Computed values

| crystal | space group | system | theory | ¹⁷O isotropic hyperfine coupling constant [MHz] | A$_{dip}$(¹⁷O) (A∥ = A$_{iso}$ + 2A_dip) [MHz] | ¹⁷O nuclear quadrupole coupling e²Qq/h [MHz] | net unpaired spin inside the atomic Voronoi polyhedron [electrons] |
|---|---|---|---|---|---|---|---|
| α-quartz O$_2$Si | P3$_2$21, No. 154 | Y$_\text{Si}$, charge 0, spin 1/2, about C1 symmetry, nucleus: O with 2 Si at 1.60 to 1.61 Å, 2.6 Å from the atom with the most spin | DD-PBE0 on HSE06 geometries | -3.97 | -6.85 | -5.44 | 0.033 |